[r2SCAN+D3(BJ)] C2H12F6N6Ti (space group C2/m) (remark: doubtful): hole mass (harmonic mean over directions) = 2.282 m_e
[GGA-PBEsol] MoRu4Al3 (space group Cmmm): density of states within about 0.4 eV of the Fermi level = 0.400 states/eV per atom
[r2SCAN meta-GGA] Pt5PbP (space group P4/mmm, #123): density = 17.50 g/cm³, mean distance to the nearest neighbour = 2.541 Å, lattice constant a = 3.975 Å, lattice constant c = 7.289 Å, mean distance from the Pb site to its 12 nearest neighbours = 2.934 Å
[GLLB-SC] SrCaZnP2 (space group Cmc21): electron effective mass = 0.35 electron masses
[SevenNet-l3i5 (machine-learned potential)] CrRh6Ag (space group P4/mmm, #123): volume = 14.5 Å³ per atom
[HSE06 hybrid DFT] Ni2Si (space group Fm-3m): density of states within about 0.2 eV of the Fermi level = 0.486 states/eV per atom, mean Fermi velocity = 6.736 10⁵ m/s
[PBEsol+D3(BJ)] carbon bisulfide (space group P6_3/mmc, #194), at 1.5 GPa (remark: doubtful: it includes the strain energy of another functional's geometry): enthalpy relative to the Pnma structure = 1056 meV/atom
[PET-OMat-S (machine-learned potential)] NbPt3Se6Te2 (space group P3m1, #156) (remark: doubtful: it includes the strain energy of another functional's geometry): formation energy = -0.45 eV per atom
[HSE06 hybrid DFT] Pb2ZrO2Se2 (space group I4/mmm, #139), +1% uniaxial strain along [110]: electron effective mass = 0.30 electron masses
[r2SCAN meta-GGA] ZnIn4P4Se (space group R3m, #160), +0.8% biaxial strain in the (0001) plane: electron effective mass = 0.08 electron masses
[MACE-MPA-0 (machine-learned potential)] MnPd4Cu3Ni (space group Fmm2), at 2 GPa: volume = 13.6 Å³ per atom
[r2SCAN meta-GGA] Cu2NiSn (space group R3m, #160), at 5 GPa: density of states within about 0.2 eV of the Fermi level = 0.388 states/eV per atom
[r2SCAN meta-GGA] NiCo4Ge2 (space group R-3m, #166), +1.5% biaxial strain in the (0001) plane (remark: doubtful): volume = 12.3 Å³ per atom
[DFT-LDA] BaMgAuSi2 (space group I-4m2, #119): formation energy = -0.53 eV per atom
[GGA-PBEsol] Sc2N3 (space group P-3m1, #164), on the lattice of U2N3: mean distance to the nearest neighbour = 2.244 Å, mean distance from the Sc site to its 7 nearest neighbours = 2.354 Å
[PET-OMat-S+D3(BJ) (machine-learned potential)] ordered Cd0.5Zn0.5Se (space group P3m1, #156), -1.2% biaxial strain in the (0001) plane: energy relative to the unstrained cell = 2.224 meV/atom, mean in-plane stress, positive in tension = -1.200 GPa